DFT results

| formula | space group | case | theory | remark | formation energy ΔE_f with the Fermi level at the center of the bandgap [eV] | favored charge state for the Fermi level at the gap center [e] |
|---|---|---|---|---|---|---|
| ZnInGaO4 (indium gallium zinc oxide) | R3m, rhombohedral | iron interstitial, μ_i = μ_i(pure element) for every species | r²SCAN with HSE06 band edges | a lower state may be missing; the guest may have taken a host atom's site; an unsure finite-size correction; not checked against measurements | -0.38 | 3 |